Simulation summary

Within DFT-r2SCAN, interstitial He (He(i)) diffusion in iridium monosilicide [Pnma] (He kick-out mechanism on the Si sublattice, rate-limiting saddle for three-dimensional diffusion, 2 Si and 4 Ir around He, host Si relaxed off-site) is found to have a minimum He-Si distance of 2.07 Å, a minimum He-Ir distance of 2.10 Å, a He–vacancy distance (vacancy on the nearest ideal Si site) of 1.32 Å and a jump length of He of 2.51 Å.